Calculated properties

Compound & Space group & Case & Functional & Remark & Result \\
\hline
PbSi3O8 & C2, no. 5 & neutral F interstitial (F_i), pure-element reservoirs, 24-atom supercell & PBEsol & - & defect formation energy 0.07 eV \\
YScAlN3 & P3m1, no. 156 & (11-20) facet, 7.9 Å thick layer & LDA & - & mean distance to the nearest neighbour 2.046 Å; distance between the film's outermost nuclei 6.817 Å; shortest distance between two atoms 1.857 Å \\
GeBi3SbTe7 & P3m1 & neutral Te vacancy (site 3 of 7), 36-atom cell, from the pure elements & r²SCAN+rVV10 & doubtful & defect formation energy 1.67 eV \\
NaLiTaNbO6 & R3, no. 146 & Pb on the Li site (PbLi), sublattice concentration 1/4 & PBEsol & doubtful: it includes the strain energy of another functional's geometry & substitution energy 3.05 eV \\
Fe & - & (110)-cut slab, roughly 8 Å in thickness, outermost Fe sites occupied by Ni & PBE & - & mean distance to the nearest neighbour 2.399 Å; height between the outermost atoms 5.943 Å; distance from a replaced site to the nearest atom of the rest of the film 2.399 Å \\
In2O3 & Pbcn & (010) surface, 5.5 Å film & BLYP & doubtful: it includes the strain energy of another functional's geometry & surface energy 1.07 J/m2 \\
LaYCl6 & P-6, no. 174 & neutral O interstitial (O_i), pure-element reservoirs, 24-atom supercell & AM05 & doubtful: it includes the strain energy of another functional's geometry & defect formation energy 0.70 eV \\
SiC & P3m1, no. 156 & Mo on the Si site (MoSi) (site 2 of 5), sublattice concentration 1/20 & PBEsol & doubtful & substitution energy 4.10 eV \\